Computed values

Within DFT (r2SCAN), γ-TiAl (space group P4/mmm, No. 123) is found to have an electronic DOS in a window of about ±0.4 eV centered on the Fermi energy of 0.807 states/eV per atom.
Within hybrid DFT (HSE06), a Zn$_\text{Au}$ center in Au2 Ge2 La1 (space group I4/mmm, No. 139) (1/10 substitution) is found to have an electronic DOS in a window of about ±0.4 eV centered on the Fermi energy of 0.205 states/eV per atom.
Within DFT (r2SCAN), Au18 Hf1 Mn2 Ta3 (space group I4mm, No. 107) (remark: doubtful) is found to have an electronic DOS in a window of about ±0.4 eV centered on the Fermi energy of 0.746 states/eV per atom.
A V$_\text{Zn}$[0] center in Al1 Mg6 Zn1 (space group P$\bar{6}$m2, No. 187) (supercell size: 48 atoms) was studied in DFT-LDA, where its electronic DOS in a window of about ±0.4 eV centered on the Fermi energy equals 0.372 states/eV per atom.
Within HSE12s, In1 Ni5 Te1 (space group P4/mmm, No. 123) is found to have an electronic DOS in a window of about ±0.4 eV centered on the Fermi energy of 0.351 states/eV per atom.
Within HISS, Mg1 Pd4 Ti2 Zn1 (space group R$\bar{3}$m, No. 166) is found to have an electronic DOS in a window of about ±0.4 eV centered on the Fermi energy of 0.562 states/eV per atom.
A neutral Pd vacancy in PdCu2Se4 (space group Imma) (28-atom cell) was studied in DFT (PBEsol), where its electronic DOS in a window of about ±0.4 eV centered on the Fermi energy equals 0.585 states/eV per atom.
Within r2SCAN+SOC, a Cu$_\text{Ag}$ center in Ag1 Ba4 In1 (space group P4/mmm, No. 123) (1/4 substitution) is found to have an electronic DOS in a window of about ±0.4 eV centered on the Fermi energy of 1.001 states/eV per atom.
Within DFT (PBEsol), a Cu$_\text{Fe}$ center (next to 3 Fe and 5 Si) in Fe11 Si5 (space group Pm$\bar{3}$m, No. 221) (1/22 substitution) is found to have an electronic DOS in a window of about ±0.4 eV centered on the Fermi energy of 0.737 states/eV per atom, a spin polarization near E$_F$ of 23.31 %, a total spin magnetic moment of the cell of 26.44 μ_B and a largest single-site spin moment (m$_{max}$) of 2.604 μ_B.
Cu substituting for W in WV2O6 (space group P42/mnm) (1 in 4) was studied in DFT (r2SCAN), where its electronic DOS in a window of about ±0.4 eV centered on the Fermi energy equals 0.234 states/eV per atom, its spin polarization near E$_F$ equals 97.72 %, its total spin magnetic moment of the cell equals 11 μ_B and its largest single-site spin moment (m$_{max}$) equals 1.514 μ_B.
Within DFT-LDA, a Sb$_\text{Si}$ center (4-fold site) in Al1 Ca2 Ni4 Si3 (space group C222, No. 21) (1/9 substitution) is found to have an electronic DOS in a window of about ±0.4 eV centered on the Fermi energy of 0.599 states/eV per atom.
Within DFT (r2SCAN), Ge1 Pd1 Pt1 (space group P6$_3$mc, No. 186) is found to have an electronic DOS in a window of about ±0.4 eV centered on the Fermi energy of 0.319 states/eV per atom.
Within DFT (PBEsol), a neutral Hf vacancy in Hf2Pd9Sn (space group P4/mmm) (24-atom cell) is found to have an electronic DOS in a window of about ±0.4 eV centered on the Fermi energy of 0.614 states/eV per atom.
Within r2SCAN+D3(BJ)-ATM, Ba5 La3 S8 (space group R$\bar{3}$m, No. 166) is found to have an electronic DOS in a window of about ±0.4 eV centered on the Fermi energy of 0.339 states/eV per atom.
Pb substituting for Ta in Ta2AlC MAX phase (space group P63/mmc) (1 in 16) was studied in DFT (PBEsol), where its electronic DOS in a window of about ±0.4 eV centered on the Fermi energy equals 0.347 states/eV per atom.
An In$_\text{Zn}$ center in Ge2 La1 Ni1 Zn1 (space group I$\bar{4}$m2, No. 119) (1/5 substitution) was studied in hybrid DFT (HSE06), where its electronic DOS in a window of about ±0.4 eV centered on the Fermi energy equals 0.195 states/eV per atom.
Within LAK, Ru10SiGe (space group C2/m) is found to have an electronic DOS in a window of about ±0.4 eV centered on the Fermi energy of 1.003 states/eV per atom.
A Se$_\text{S}$ center (site 1 of 2) in Ba1 S8 Ti4 (space group R$\bar{3}$m, No. 166) (3.12% Se substitution) was studied in r2SCAN+D3(BJ)-ATM, where its electronic DOS in a window of about ±0.4 eV centered on the Fermi energy equals 0.501 states/eV per atom.
C1 Cu1 S2 Sb2 (space group Cm, No. 8) was studied in optPBE-vdW, where its electronic DOS in a window of about ±0.4 eV centered on the Fermi energy equals 0.388 states/eV per atom.
Within hybrid DFT (HSE06), a Ni$_\text{Al}$ center in Al1 Ga6 La1 (space group P4/mmm, No. 123) (1/4 substitution) is found to have an electronic DOS in a window of about ±0.4 eV centered on the Fermi energy of 0.303 states/eV per atom.
Within SG4, Ag3 Ge1 Te4 (space group Pmn2$_1$, No. 31) is found to have an electronic DOS in a window of about ±0.4 eV centered on the Fermi energy of 0.498 states/eV per atom.
PdAu3Cu4Sn4 (space group I4mm) was studied in DFT (r2SCAN) (remark: doubtful), where its electronic DOS in a window of about ±0.4 eV centered on the Fermi energy equals 0.317 states/eV per atom.
Within DFT-LDA, a neutral Ge interstitial in La4Ge3 (space group I-43d) (28-atom cell) is found to have an electronic DOS in a window of about ±0.4 eV centered on the Fermi energy of 0.599 states/eV per atom.
ordered Ge$_{0.125}$Si$_{0.875}$ (space group R$\bar{3}$m, No. 166) was studied in GFN1-xTB (tight binding), where its electronic DOS in a window of about ±0.4 eV centered on the Fermi energy equals 0.728 states/eV per atom.
S3 Se1 Sn1 Ti1 (space group Imm2, No. 44) was studied in DFT (PBEsol), where its electronic DOS in a window of about ±0.4 eV centered on the Fermi energy equals 0.282 states/eV per atom.
Within HSE12s, LuScPd2 (space group Immm) is found to have an electronic DOS in a window of about ±0.4 eV centered on the Fermi energy of 0.506 states/eV per atom.
A neutral S interstitial in Pt3SeS3Te2 (space group P3m1) (36-atom cell) was studied in r2SCAN+D3(BJ), where its electronic DOS in a window of about ±0.4 eV centered on the Fermi energy equals 0.295 states/eV per atom.
Within HISS, a N$_\text{C}$ center in Al2 C1 V3 (space group P4$_1$32, No. 213) (1/4 substitution) is found to have an electronic DOS in a window of about ±0.4 eV centered on the Fermi energy of 0.326 states/eV per atom.
Within r2SCAN+SOC, an In$_\text{Al}$ center (site 2 of 2) in Al3 C3 Hf4 Nb2 (space group C2/c, No. 15) (1/6 substitution) is found to have an electronic DOS in a window of about ±0.4 eV centered on the Fermi energy of 0.330 states/eV per atom.
Within mTASK, a V$_\text{Ir}$[0] center in Ge4 Ir1 (space group C2/c, No. 15) (supercell size: 30 atoms) (remark: doubtful: the cells may differ in a second way, such as a distortion that only some of them made, so their differences needn't come from the stated change) is found to have an electronic DOS in a window of about ±0.4 eV centered on the Fermi energy of 0.249 states/eV per atom.
La2 Ni1 Ru3 (space group R$\bar{3}$m, No. 166) was studied in DFT (PBEsol) (remark: doubtful: the average over energy may be far from the value at the Fermi level itself, and can even change the other way), where its electronic DOS in a window of about ±0.4 eV centered on the Fermi energy equals 0.936 states/eV per atom.
Within DFT (PBEsol), a neutral Pd interstitial in YPt2Pd (space group P4/mmm) (32-atom cell) is found to have an electronic DOS in a window of about ±0.4 eV centered on the Fermi energy of 0.564 states/eV per atom.